Within r2SCAN, amorphous SiO2/largely crystalline HfO2 with an oxide layer of 75% Sn and 25% Li (remark: a learned potential made the glass) is found to have a change in threshold voltage of -0.307 V, a change in thickness on adding the layer of 2.293 Å and a ΔE per cation vs. crystalline oxide of 0.380 eV.

the amorphous SiO2/largely crystalline HfO2 stack with an C–Y oxide layer, 50% C and 50% Y was studied in r2SCAN (remark: a learned potential made the glass), where its change in threshold voltage equals -0.481 V, its change in thickness on adding the layer equals 3.159 Å and its ΔE per cation vs. crystalline oxide equals -0.126 eV.